DFT results

* Ho2Ti2O7 (Fd-3m): PBE0 ε(0) 137.4
* Cu2HgSnTe2Se2 (C2, monoclinic): DFT (r2SCAN) calculated density 6.52 g/cm^3, signed distance to the hull of all other phases (positive above) 24 meV atom⁻¹, cohesive energy per atom 2.89 eV/atom
* BaMg2Zn3 (Cmcm, orthorhombic): DFT (r2SCAN) magnetic moment per atom 0.00 Bohr magnetons per atom
* cubic barium metaplumbate, (100) slab: r²SCAN+rVV10 vacuum work function 4.31 eV
* Cu9Si2O8(NO3) (P1, triclinic): DFT (r2SCAN) formation energy -0.99 eV/atom
* BiWSbO6 (C2, monoclinic): HSEsol theoretical minimum direct energy gap 3.12 eV, bandgap calculated with spin–orbit coupling (SOC) 2.69 eV, calculated density 8.27 g/cm^3
* Ag3Sn (Pmmn, orthorhombic): DFT-LDA magnetic moment per atom 0.00 Bohr magnetons per atom
* AlCl3 (aluminum chloride) (C2/m, monoclinic): r²SCAN+rVV10 calculated density 2.51 g/cm^3, signed distance to the hull of all other phases (positive above) -531 meV atom⁻¹, cohesive energy per atom 3.78 eV/atom; vs experimental value: density = 2.4 g/cm³ (293 K, from specific gravity), cohesive energy = 1395.6 kJ/mol, or 3.6161 eV per atom (298 K, enthalpy of atomisation at 298.15 K)